IrO2 (iridium oxide) (space group P42/mnm) (-1.2% biaxial strain in the (001) plane) was studied in DFT (PBE), where its density of states within about 0.2 eV of the Fermi energy equals 0.479 states/eV per atom, its energy difference ΔE with respect to the unstrained lattice equals 4.429 meV atom⁻¹ and its ⟨σ_∥⟩ (tension positive) equals -5.703 GPa.

Within r2SCAN meta-GGA, fluorite-type AuGa2 is found to have a density of states within about 0.2 eV of the Fermi energy of 0.291 states/eV per atom, an average Fermi velocity of 11.58 10⁵ m/s, a Drude ħω_p (rms average over x, y and z) of 7.726 eV and a direction-averaged resistivity scaling figure of merit (ρ_0λ) of 10.48 10⁻¹⁶ Ω m².

tetragonal lanthanum dicarbide (+2% uniaxial strain along [110]) was studied in RPBE, where its density of states within about 0.2 eV of the Fermi energy equals 0.344 states/eV per atom and its average Fermi velocity equals 6.982 10⁵ m/s.

Within DFT-LDA, NbAgCuAl (space group P4mm) is found to have a density of states within about 0.2 eV of the Fermi energy of 0.299 states/eV per atom and an average Fermi velocity of 6.458 10⁵ m/s.

RuIr (space group P4/mmm) (on the lattice of NbIr) was studied in r2SCAN meta-GGA, where its density of states within about 0.2 eV of the Fermi energy equals 1.130 states/eV per atom, its polycrystalline shear modulus in the Voigt-Reuss-Hill approximation equals 150.4 GPa, its Young's modulus E in the Hill approximation equals 347.3 GPa, its second-order elastic constant C11 equals 344.9 GPa, its second-order elastic constant C12 equals 41.20 GPa and its second-order elastic constant C13 equals 94.20 GPa.

In2NSb (space group R3m) (on the lattice of In2NAs) was studied in BLYP, where its density of states within about 0.2 eV of the Fermi energy equals 0.270 states/eV per atom.

L12 ZrIr3 (space group Pm-3m) was studied in DFT (PBEsol), where its density of states within about 0.2 eV of the Fermi energy equals 0.687 states/eV per atom, its average Fermi velocity equals 5.194 10⁵ m/s, its polycrystalline shear modulus in the Voigt-Reuss-Hill approximation equals 166.7 GPa, its Young's modulus E in the Hill approximation equals 422.1 GPa, its second-order elastic constant C11 equals 446.9 GPa and its second-order elastic constant C12 equals 227.1 GPa.

α-hafnium (+4.5% shear strain between [0001] and [11-20]) was studied in r2SCAN meta-GGA, where its density of states within about 0.2 eV of the Fermi energy equals 0.697 states/eV per atom, its average Fermi velocity equals 4.379 10⁵ m/s, its Drude ħω_p (rms average over x, y and z) equals 4.240 eV, its direction-averaged resistivity scaling figure of merit (ρ_0λ) equals 13.92 10⁻¹⁶ Ω m², its energy difference ΔE with respect to the unstrained lattice equals 8.939 meV atom⁻¹ and its shear stress σ_s equals 2.750 GPa.